First-principles data

crystal; symmetry; system; functional; result
HfMnAu6; C2/m; -; HISS; "mean density of states in a window of roughly ±0.2 eV centred on EF 0.253 states/eV per atom; spin polarization P close to the Fermi level 5.47 %; highest spin magnetic moment among all atomic sites 4.681 μ_B"
Sc3CoPt2; P4/mmm; at 4 GPa; LDA (VWN); "mean density of states in a window of roughly ±0.2 eV centred on EF 0.642 states/eV per atom; spin polarization P close to the Fermi level -4.45 %"
Au1 Bi1 Sn1; P3m1; -; HSE06 hybrid DFT; "mean density of states in a window of roughly ±0.2 eV centred on EF 0.395 states/eV per atom; mean carrier speed at the Fermi energy 12.59 10⁵ m/s"
W1 Zr8; I4/mmm; (001) plane strained biaxially by +0.5%; DFT (PBEsol); "mean density of states in a window of roughly ±0.2 eV centred on EF 1.516 states/eV per atom; strain-induced change in total energy 0.305 meV atom⁻¹; average in-plane stress (tensile positive) 0.527 GPa"
S2 Se4 Ta2 Zr1; P3m1; -; r2SCAN+D3(BJ); mean density of states in a window of roughly ±0.2 eV centred on EF 0.599 states/eV per atom
L10 TiIr; -; uniaxial strain ε = -2.4% along [001]; WC; "mean density of states in a window of roughly ±0.2 eV centred on EF 0.989 states/eV per atom; mean carrier speed at the Fermi energy 4.176 10⁵ m/s; uniaxial tensile stress (negative in compression) -4.656 GPa"
As1 Ba4 S3; Pm-3m; -; DFT-LDA; mean density of states in a window of roughly ±0.2 eV centred on EF 0.520 states/eV per atom
Cu3 Ga2 Sb1; P4/mmm; -; DFT (PBEsol); mean density of states in a window of roughly ±0.2 eV centred on EF 0.409 states/eV per atom